Crystal; Space group; Case; Theory; Remark; Calculated bandgap energy [eV]
monoclinic Sc2Sb2Se3Te3; Cm; nanosheet, 2 layers thick; rVV10; doubtful: the gap is so narrow that the bands may be crossed or inverted; 0.04
GaAl3N2Sb2; Cmm2; -; DFT-HSE06; -; 0.00
RhAl3; P63/mmc; -; r2SCAN+rVV10; -; 0.00
trigonal Ir-Rh-Pd compound IrRhPd; P-3m1; -; DFT (LDA); -; 0.00
rhombohedral sodium palladium chloride (Na2PdCl6); R-3; nanosheet, 1 layer thick; TASK; -; 2.33
orthorhombic Y2SSe2(010) surface; Immm; 11.2 Å slab; DFT-HSE06; -; 2.26
Cs2PdSb2; Cmcm; (010) surface, 7.5 Å film; HISS; -; 1.47
tetragonal Sc-Zr-Ru compound Sc4ZrRu5(101) surface; P4/mmm; 12.5 Å slab; HSEsol; -; 0.00